Computed values

Pd$_9$Mn$_2$As (P4/mmm); r2SCAN; absolute value of the nuclear quadrupole coupling constant of arsenic: 8.44 MHz; maximum arsenic nuclear quadrupole resonance (NQR) frequency: 4.22 MHz
MgZrZn10 (Pmmm); r2SCAN; absolute value of the nuclear quadrupole coupling constant of zirconium: 13.6 MHz; maximum zirconium nuclear quadrupole resonance (NQR) frequency: 3.98 MHz
SnPtMgCa (Cmc2$_1$); r2SCAN; absolute value of the nuclear quadrupole coupling constant of magnesium: 6.44 MHz; maximum magnesium nuclear quadrupole resonance (NQR) frequency: 1.93 MHz; principal EFG component V$_{zz}$ at the Sn site: -5.10 ×10²¹ V/m²; η$_Q$(Sn): 0.81
MgZn2Ga3 (R-3m); r2SCAN; absolute value of the nuclear quadrupole coupling constant of gallium: 14.2 MHz; maximum gallium nuclear quadrupole resonance (NQR) frequency: 7.47 MHz